Calculated properties

HSE06 ΔSCF on r²SCAN+rVV10 geometries gives a surface Al atom (bonded to 3 N, and to O of the adsorbate; level with the adsorbate-free surface's top heavy atom; one of 2 alike) beside reacted hexafluoroacetylacetone (enol) (split into C5H2F5O2 (on Al and N) and F (on Al)) on bare AlN(10-10) surface (adsorbed at an areal density of 1.08/nm²) (remark: its lab check passed, but had no case like this; other products may be lower) an Al 2p3/2 BE shift from the substrate signal of 1.18 eV.
PBEsol predicts that the band of the skeletal bend at N bonded to two C, Ge and Hf (mixed with the skeletal bend at Ge bonded to three Ge and N; rock of CH3 bonded to C; the highest in wavenumber of 3 such; one mode per cell) at the reacting site after the step Hf(NEtMe)4 → Hf(NEtMe)3* + NEtMe* on bare Ge(100), with buckled dimers (p(2×2)) (1.3 nm² cell) (remark: not checked against measurements; another conformer than in r2SCAN+rVV10; the product may have lower forms; rough, from few k-points) has an IR intensity per cell summed over both in-plane directions of 120 km/mol.